Hf1 O6 Pt2 (space group P-31m), (10-11)-oriented surface, 12.5 Å thin film; vdW-DF3-opt2; ionization potential 6.27 eV
CuO (space group I4/m), (100) surface, 10.3 Å film; HSE; density of states within about 0.2 eV of the Fermi level 0.431 states/eV per atom
In2 Ir5 Sn5 (space group I4mm); MS-B86bl (remark: doubtful: the average over energy may be far from the value at the Fermi level itself, and can even change the other way); density of states within about 0.4 eV of the Fermi level 0.401 states/eV per atom
Ir3 Ni1 (space group Pmmm), (110)-oriented surface, 8.7 Å thin film; TM; density of states within about 0.2 eV of the Fermi level 1.272 states/eV per atom
Mo9Pt2Ag (space group P2/m), neutral Pt-on-Mo antisite (site 1 of 4), 24-atom cell, from the pure elements; GGA-PBEsol; formation energy -0.68 eV
Cd1 Hg3 Te8 Zn4 (space group Pmm2), neutral Te vacancy defect (next to 1 Cd, 2 Hg and 1 Zn), relative to the pure elements, supercell of 32 atoms; PET-OMAD-S (machine-learned potential); formation energy 1.76 eV
Hf2 Se8 Sn1 V1 (space group P2/m); rVV10 (remark: not the ground state); bulk modulus 37 GPa
SrNi2Ga9 (space group P6/mmm), Cd substituting for Ga (2-fold site), 1 in 18; r²SCAN (remark: doubtful: the cell's symmetry or starting geometry may have kept it from a lower structure); mean distance from the doped site to its 2 nearest neighbours 2.445 Å
Ga2 La2 Zn1 (space group C2/m); SevenNet-0 (machine-learned potential); volume 25.5 Å³/atom
B3 beryllium selenide, Sn-for-Be substitution, substituted fraction x = 1/16; GW (G0W0@r²SCAN); calculated gap between filled and empty levels 1.635 eV
Co2 Ni1 Si3 (space group P-3m1), (10-10)-oriented surface, 13.5 Å thin film; r²SCAN; mean distance to the nearest neighbour 2.310 Å; distance between the film's outermost nuclei 12.47 Å; shortest distance between two atoms 2.194 Å
Pt3 Sn4 (space group C2/m), (001)-oriented surface, 5.4 Å thin film; GGA-PBEsol; surface energy 0.88 J/m2
Cd4 Te5 Zn1 (space group Cm); r²SCAN; lattice constant a 15.16 Å; lattice constant b 4.565 Å; lattice constant c 11.21 Å
C1 Cr1 Ga1 Ta1 (space group P-3m1); PET-OMat-S (machine-learned potential); shear modulus (Hill average) 106.6 GPa; Young's modulus (Hill average) 263.2 GPa; elastic constant C11 288.7 GPa; elastic constant C12 93.64 GPa; elastic constant C13 109.6 GPa; elastic constant C33 282.9 GPa
Co2 Ni1 Pd1 Te6 (space group R3), neutral Co vacancy defect (next to 1 Pd and 6 Te), supercell size: 30 atoms; HSE; density of states within about 0.4 eV of the Fermi level 0.457 states/eV per atom
Co2 Pt1 (space group Pnma); SOGGA11; density of states within about 0.4 eV of the Fermi level 1.208 states/eV per atom; spin polarisation near the Fermi level -52.32 %; largest spin moment on one atom 1.783 μB